Calculated properties

crystal  system  theory  remark  zero-point-corrected log10 of the reverse reaction rate in s⁻¹ at 125 °C  zero-point-corrected log10 of the reverse reaction rate in s⁻¹ at 400 °C
an O vacancy near the interface of Al2O3 on Si(001)  0.5 Å into the amorphous Al2O3 from interface 2, the lower (001) face of Si against Al2O3, total charge +1, reaction: H in the O vacancy → the vacancy + H on a nearby anion  HSE06 + transition-state theory with a kT/h prefactor  one path at one site in one model; the products have a lower arrangement; not checked against measurements  -7.1  1.3
regular Ge-Ge bond near the nitrogen-incorporated GeO₂/Ge(001) interface  1.1 Å into the Ge from interface 2, total charge 0, reaction: among the atoms of Ge-Ge + NH3, a step that breaks Ge-N, Ge-Ge and N-H and forms Ge-H, Ge-H, Ge-O and Ge-N  HSE06 + transition-state theory with a kT/h prefactor  one path at one site in one model; a more direct path may be much lower; an end point may not be fully relaxed; more than one step, with one saddle converged; not checked against measurements  1.6  6.5
O-site vacancy near the SiO₂ (nitrided)/SiC (4H, polar faces) interface  0.6 Å into the amorphous SiO2 from interface 2, the C face, (000-1), of 4H-SiC against nitrided SiO2, total charge 0, reaction: Si-C + H2O → Si-OH + H-C  HISS + transition-state theory with a kT/h prefactor  one path at one site in one model; an end point may not be fully relaxed; may include a change elsewhere in the stack; not checked against measurements  -14.8  -3.2
oxygen vacancy (V_O) in the vicinity of the SiO₂/Ge(001) interface  0.5 Å into the amorphous SiO2 from interface 1, total charge +1, reaction: Si-H-Ge → Si-Ge + H on a nearby anion  HISS + transition-state theory with a kT/h prefactor  one path at one site in one model; the products have a lower arrangement; not checked against measurements  -10.8  -0.9
regular O atom near the interface of Al2O3 on cation-terminated In0.5Ga0.5As(001)  0.6 Å into the amorphous Al2O3 from interface 1, the upper cation-terminated (001) face of In0.5Ga0.5As against Al2O3, total charge +1, reaction: H in a bond of the channel → H on the interface's O  HISS + transition-state theory with a kT/h prefactor  one path at one site in one model; the bonds that change differ from those named; not checked against measurements  1.0  6.1
model 3 of the SiO₂/Si(001) interface  Si dangling bond (backed by three Si, a centre of the Pb family) near the interface, 0.9 Å into the Si from interface 1, total charge 0, reaction: Si-H + HF → Si-F + H2  RPBE + transition-state theory with a kT/h prefactor  one path at one site in one model; the products have a lower arrangement; not checked against measurements  -9.0  0.2
O3≡Si• dangling bond near the SiO₂/Si₀.₇₅Ge₀.₂₅(110) interface, with the Si₀.₇₅Ge₀.₂₅ pseudomorphically strained to Si  4.3 Å into the amorphous SiO2 from interface 2, total charge 0, reaction: Si-H → bare Si + H on a nearby anion  HISS + transition-state theory with a kT/h prefactor  one path at one site in one model; the products have a lower arrangement; the same calculation in HSE06 missed its lab check  4.2  8.0
an O vacancy near the interface of HfO2/SiO2 on Si(110)  0.5 Å into the amorphous SiO2 from interface 1, the upper (110) face of Si against SiO2, total charge +1, reaction: among the atoms of Si-H-Si, a step that breaks Si-H and forms Si-Si and O-H  HSE06 + transition-state theory with a kT/h prefactor  one path at one site in one model; a more direct path may be much lower; more than one step, with one saddle converged; the products have a lower arrangement; not checked against measurements  -1.7  4.5
near-interfacial O vacancy in the am-Al₂O₃/SnO(001) heterostructure  2.7 Å into the amorphous Al2O3 from interface 1, total charge 0, reaction: the O vacancy + H2 → 2 H on its cations  HISS + transition-state theory with a kT/h prefactor  one path at one site in one model; the products have a lower arrangement; not checked against measurements  -8.7  0.4
V_O defect in the interface region of a-Y₂O₃ on a-SiO₂  1.3 Å into the amorphous Y2O3 from interface 1, total charge 0, reaction: among the atoms of the O vacancy + H2, a step that breaks Y-O, Y-H, Y-O and Y-H and forms Y-H, Y-O, Y-H and Y-H  r2SCAN + transition-state theory with a kT/h prefactor  one path at one site in one model; a more direct path may be much lower; an end point may not be fully relaxed; more than one step, with one saddle converged; the path dips below its end; not checked against measurements  -2.8  3.9
SiO₂/Si₀.₅Ge₀.₅(001) strained to Si  Si dangling bond (backed by two Si and one Ge, a centre of the Pb family) near the interface, 0.9 Å into the Si0.5Ge0.5 from interface 1, total charge 0, reaction: Si-H + HF → Si-F + H2  RPBE + transition-state theory with a kT/h prefactor  one path at one site in one model; the products have a lower arrangement; not checked against measurements  -9.8  -0.3